First-principles data

| Formula | Space group | Case | Functional | Remark | Result |
|---|---|---|---|---|---|
| niobium nitride (NbN) | Fm-3m | in compression along [110], other stresses relaxed | RPBE | not checked against measurements; in r2SCAN the structure is unstable, or nearly so, even before it's strained; earlier instabilities weren't tested | ideal compressive strength (first peak of the true stress) 15.3 GPa; engineering compressive strain at the peak stress 6.5 % |
| H abstraction step Rh(N,N′-dimethylacetamidinate)(CO)2* → Rh(CH3NC(CH3)NCH2)(CO)2* + H* on rhodium(111) at a CH3 precoverage of 6.4 nm⁻² | - | 1.57 nm² cell, Me-amd: N,N'-dimethylacetamidinate | optB88-vdW//rev-vdW-DF2 | the same calculation in rev-vdW-DF2 missed its lab check on clean surfaces' barriers; any barrier to entering the layer is left out | energy of the transition state relative to the gas-phase reactant -1.71 eV |
| β-Si3N4(0001) slab with 6.0 NH2 and 6.0 NH surface sites per nm² | - | reaction N-SiH(NMe2)2* + N → N-Si(NMe2)2* + NH (hydrogen abstraction by a radical; following N-H* + SiH(NMe2)3 → N-SiH(NMe2)2* + HNMe2; the grafted Si is bonded to one NH of the surface), 1.50 nm² cell | RPBE//r2SCAN+rVV10 | not checked against measurements; no other adsorption site was searched | adsorption energy before reaction (negative if bound) 0.05 eV |
| α-Ga2O3 (R-3c) doped with Ta on 6.25% of the Ga sites (2.6×10²¹ cm⁻³) | - | periodic array of neutral dopants, at the undoped r2SCAN lattice, no spin-orbit coupling | TASK on r2SCAN geometries | not checked against measurements; dopant states pin the Fermi level, so the carrier count is an estimate | Fermi level above the conduction band edge (undoped host with as many electrons in rigid bands) 0.480 eV; density of states at the Fermi level (undoped host with as many electrons in rigid bands) 8.9e+20 per eV per cm³ |
| aqueous-phase Sc–O bond scission by HF + H3O⁺ in the Sc2O3 model cluster Sc(OH)2(H2O)-OSc(OH)2(H2O) | - | 3 further explicit waters, etchant at 1 mol/L, its parts already together, an alternative to the lowest path found, a path on which the metal first binds the new group | LC-ωPBE-D3(BJ)/SMD//B3LYP-D4 | this method missed its lab check; the metal has fewer neighbors than in many solids, so may react far more easily than its film; the metal may hold too few waters; ωB97M-V's barriers on metals are below measured ones; forms with a further bridge, which can be much lower, were left out | Gibbs energy barrier at 25 °C (largest rise from the reactants or any minimum reached first) 52.5 kJ/mol |
| polar orthorhombic (Pca21) Hf0.5Zr0.5O2 with Mg on 6.25% of the cation sites and Ta on 12.5% of the cation sites | - | stress-free, one quasi-random Hf13Zr13Ta4Mg2O64 cell | r2SCAN+rVV10 | - | mean Bader charge of Ta 3.03 e; mean Bader charge of Hf 2.73 e; mean Bader charge of Zr 2.69 e; mean Bader charge of Mg 1.78 e; mean Bader charge of O -1.35 e |
| O-vacancy defect near the HfO2(100) (orthorhombic)/SiO2 (amorphous) interface | - | 3.0 Å into the orthorhombic HfO2 from interface 2, at a site bonded to 4 Hf | HSE06 | one site in one model; the defect moves or rebonds away from this site; a nearby site is lower; a lower state of another sort isn't counted; this method missed its lab check; includes rebonding | mass-weighted displacement ΔQ between the charge states (+2/0) 12.1 amu^½ Å |
| PtSSe (Se-Pt-S from the bottom) on HfS2 bilayer with the top layer displaced halfway from the AbC AcB toward the AbC BaC stacking | - | sites lettered from the bottom, anions in capitals, strained to a common lattice | rev-vdW-DF2 | not checked against measurements | electrostatic potential step (vacuum above minus below) -720.3 mV |
| Ti on Mo's site in free-standing monolayer MoS2 (2H) under 2% biaxial compression | - | - | r2SCAN+rVV10 + SOC | such values missed their lab check | transition level above valence band (+1/0) -0.24 eV; transition level below conduction band (+1/0) 2.16 eV; transition level relative to the vacuum level (+1/0) -6.27 eV; transition level above valence band (0/-1) 0.65 eV; transition level below conduction band (0/-1) 1.27 eV; transition level relative to the vacuum level (0/-1) -5.38 eV |
| vanadium trialuminide (VAl3) | I4/mmm | D022 structure, in tension along [110], other stresses relaxed | r²SCAN | - | volume change (at 1% tensile strain) 0.8 %; volume change (at 2.5% tensile strain) 1.9 %; volume change (at 5% tensile strain) 3.8 %; volume change (at 7.5% tensile strain) 5.7 %; volume change (at 10% tensile strain) 7.5 %; volume change (at 12.5% tensile strain) 9.3 % |
| an O vacancy with added SH near the interface of amorphous HfO2 on amorphous In2O3 | - | 0.6 Å into the amorphous In2O3 from interface 1 | HSE06 | one site in one model; the passivant doesn't stay bonded at the defect; its depth differs with its charge | net spin moment (charge state +5) 0.00 μB |
| zinc-blende GaP | F-43m | Ta on Ga's site, charge 0, spin 1, about Td symmetry, nucleus: Ga with 4 P at 2.36 Å, 7.72 Å from the atom with the most spin, mean of 12 alike | PBEsol on HSE06 geometries | - | net spin on the atom (in its Voronoi cell) 0.002 electrons |
| pre-reaction complex for the gas-phase abstraction reaction Al(C2H5)3 + NH2 → Al(CH3CH)(C2H5)2 + NH3 | - | doublet | ωB97X-D3(BJ) | - | entropy at 298 K and 1 bar relative to the separated reactants -130.7 J/(mol K); Al-N distance (additional bond between the two reactants) 1.79 Å; Al-N Mayer bond order (additional bond between the two reactants) 1.16; total Hirshfeld charge on the first reactant's atoms 0.21 e; net spin population on the first reactant's atoms 0.96 |
| slab of Pca2_1 Hf0.5Zr0.5O2(001) in contact on both sides with the Si face of short-circuited CoSi2(001) electrodes | - | 8 cation planes thick, ordered alloy, fluorite-type CoSi2 strained to fit the film, abrupt single-domain model, polarization counted from cubic fluorite, with 1/2 O added and 1/2 H added for each outermost cation at its top interface, at the bottom electrode | PBEsol on r2SCAN+rVV10 geometries | the same calculation in r2SCAN+rVV10 missed its lab check; the electrode is strained by up to 5.1%; an electrode reconstructed; electrons in the film probably pin an interface's barrier; includes any change in the interface's bonding | change in the electron barrier on polarization switching (pointing away from the electrode minus toward it) -0.21 eV |
| C dangling bond (three Si back bonds) near the interface of SiO2 with the polar faces of 4H-SiC | - | 0.8 Å into the 4H-SiC from interface 2, the C face, (000-1), of 4H-SiC against SiO2, total charge 0, reaction: C• + HCl → C-Cl + H | RPBE | one path at one site in one model; not checked against measurements | reaction energy from separated reactants to separated products 3.47 eV |
| clean β-Ga2O3(010) slab | - | reacted Si2Cl6 (split into Cl4Si2 (on O) and 2 × Cl (on Ga)), coverage 0.73 per nm² | r2SCAN on r2SCAN+rVV10 geometries | the surface is metastable, as it has a lower form; other products may be lower | shift of the vacuum level by the adsorbate (relative to the adsorbate-free surface) 0.38 eV |
| gaseous TaMeCl4 | - | name: tetrachloro(methyl)tantalum | G0W0@ωB97X-D3(BJ)//ωB97X-D3(BJ) | not checked against measurements | binding energy of occupied level 7 (counted from the highest, with levels of like energy grouped) 13.7 eV; binding energy of occupied level 8 (counted from the highest, with levels of like energy grouped) 13.8 eV; binding energy of occupied level 9 (counted from the highest, with levels of like energy grouped) 14.2 eV; binding energy of occupied level 10 (counted from the highest, with levels of like energy grouped) 14.7 eV; binding energy of occupied level 11 (counted from the highest, with levels of like energy grouped) 14.9 eV; binding energy of occupied level 12 (counted from the highest, with levels of like energy grouped) 15.2 eV |
| a 4-layer stack of GaSe in AbbA CaaC AccA CbbC stacking | - | sites lettered from the bottom, anions in capitals | rev-vdW-DF2 | not checked against measurements; sensitive to the choice of valence shells | spacing between the facing atomic planes of layers 1 and 2 (from the bottom) 3.206 Å; spacing between the facing atomic planes of layers 2 and 3 (from the bottom) 3.243 Å; spacing between the facing atomic planes of layers 3 and 4 (from the bottom) 3.206 Å |
| wurtzite beryllium oxide | P63mc | boron on the oxygen site, charge -3, no free-carrier scattering, averaged over directions | r2SCAN + T-matrix and Boltzmann transport | this method missed its lab check on dopants that give free carriers; the defect's scattering is probably a little low | threshold defect concentration (lowering the lattice thermal conductivity at 300 K by 10%) 4.4e+18 cm⁻³; threshold defect concentration (lowering the lattice thermal conductivity at 300 K by 50%) 5.3e+19 cm⁻³ |
| a-InGaZnO (In:Ga:Zn = 2:3:1) | - | Ga atom (bonded to 4 O; 3.99 Å from the defect) at an O vacancy holding one H (charge +1; as H on metal; the missing O was bonded to 1 In and 2 Ga; nearest metals Ga at 1.6 Å, In at 2.5 Å, Ga at 2.8 Å, Ga at 2.8 Å and In at 3.2 Å) | r²SCAN | not checked against measurements; a learned potential made the glass; includes a lasting rearrangement of the glass; without the cell's charged background, about 0.2 eV higher per unit of positive charge; with the core hole its sign may differ | initial-state Ga 1s binding-energy shift (relative to its element's mean in the defect-free film) -0.26 eV; initial-state Ga 1s binding-energy shift (relative to the same atom without the defect) -0.09 eV |
| AlAs(110), clean | - | band of the skeletal bend at C bonded to As and three C (mixed with the rock of CH3 bonded to C; the lower in wavenumber of 2 such; 2 modes per cell) at the reacting site after the step AsH2C(CH3)3(g) → AsHC(CH3)3* + H* (at two bonded surface atoms (bare Al and bare As)), 1.4 nm² cell | rev-vdW-DF2 | the product may have lower forms | harmonic wavenumber (intensity-weighted mean) 376 cm-1 |
| amorphous In-Ga oxide (In:Ga = 1:5) | - | O atom (of those within 4 Å) whose 1s level changes most at an O vacancy (charge +2) | r2SCAN with a full core hole | such values missed their lab check; a learned potential made the glass; some sites aren't minima in HSE06; most sites include a lasting rearrangement of the glass | onset of the O K-edge absorption (where the cross-section reaches 0.25 Mb, with 1 eV broadening, calibrated to ZnO's measured peak, mean over 38 sites) 532.44 eV; onset of the O K-edge absorption (where the cross-section reaches 0.25 Mb, with 1 eV broadening, calibrated to ZnO's measured peak, lowest of 38 sites) 529.95 eV; onset of the O K-edge absorption (where the cross-section reaches 0.25 Mb, with 1 eV broadening, calibrated to ZnO's measured peak, highest of 38 sites) 533.41 eV; scatter (1σ) of the onset of the O K-edge absorption (over 38 sites) 0.61 eV; onset of the O K-edge absorption (where the cross-section reaches 0.25 Mb, with 1 eV broadening, calibrated to ZnO's measured peak, mean over the 4 sites where it's bonded to 2 Ga) 531.58 eV; onset of the O K-edge absorption (where the cross-section reaches 0.25 Mb, with 1 eV broadening, calibrated to ZnO's measured peak, mean over the 20 sites where it's bonded to 3 Ga) 532.73 eV |
| clean Pt(111) single-crystal surface | - | ordered monolayer of the alcohol C12H26O (R-OH → RO* + ½ H2, R = dodecyl), 4.28 molecules per nm², 2 per cell | BEEF-vdW on rev-vdW-DF2 geometries | this kind of calculation missed its lab check; such changes were mostly too negative | change in work function on coating -0.86 eV |
| titanium trialuminide (TiAl3) | I4/mmm | beryllium diffusing by the vacancy mechanism, on Al's site, paired with a vacancy of Al | PBEsol on r2SCAN geometries | the same calculation in r2SCAN missed its lab check | activation energy of diffusion at a fixed vacancy concentration 1.03 eV |